GGA-PBEsol run on Ru(0001) with Ta in a quarter of its top layer (remark: the added element's arrangement is assumed) finished: work function = 5.06 eV
RPBE run on copper (100) surface with a quarter of its top-layer atoms replaced by zirconium (remark: the added element's arrangement is assumed) finished: work function = 3.53 eV